We ran scalar-relativistic r²SCAN on an isolated pair of neutral Sn and Ir atoms (lowest electronic state found, relative to the separate atoms) (remark: not checked against measurements) and found that its interaction energy (0.9 Å apart) is 477.7 eV and its interaction energy (1 Å apart) is 302.0 eV.

When a full inhibitor layer of butylamine (bound by BuNH2 → C4H10N* + ½ H2) on clean Mo(110) (1.54 nm² supercell, coverage of 5.9 molecules/nm²) is calculated with optB88-vdW//r²SCAN+rVV10 (remark: r2SCAN+rVV10 missed its lab check on layers' densities and losses), the mean reaction energy per molecule is -1.61 eV and the reaction energy of putting back the most weakly held molecule is -1.37 eV.

We ran PBEsol on the band of the umbrella of CH3 bonded to Ge (one mode per cell) at the reacting site after the step SiH3CH3(g) → SiH3* + CH3* (at neighbouring atoms of two dimers in one row (bare Ge and bare Ge)) on otherwise H-covered Si(001)-2×1 (2.4 nm² cell) (remark: the product may have lower forms) and found that its harmonic wavenumber is 1179 cm-1.

When Al(OiPr)3 adsorbed on bare Cu(111) (non-dissociative adsorption, θ = 0.67 nm⁻²) is calculated with vdW-DF2 (remark: the same calculation in r2SCAN+rVV10 missed its lab check; counts from the monomer, though the vapour can be largely dimers), the adsorption energy (negative if bound) is -1.13 eV.